First-principles data

Compound, Space group, Case, Method, Remark, ΔE_f [eV/atom]
orthorhombic KCa2BiO5, "Immm, No. 71", -, PBEsol, -, -2.0
cubic Ca2ZrTaO6, "Fm-3m, No. 225", -, r²SCAN, -, -3.2
YTeF, P63/mmc, -, PBEsol, -, -2.5
tetragonal ZrVMoGa4, "I-4m2, No. 119", -, PBEsol, -, -0.4
trigonal MgYRh2Ge2, "P-3m1, No. 164", -, HSE06, -, -0.9
rhombohedral W2S3Se, "R3m, No. 160", "ordering with R3m symmetry, 5% of pairs unlike", r2SCAN+D3(BJ)-ATM, -, -0.9
tetragonal TiHfIn, "P4/nmm, No. 129", -, r²SCAN, -, 0.0
rhombohedral SrWF6, "R-3m, No. 166", -, LDA, doubtful: it includes the strain energy of another functional's geometry, -3.1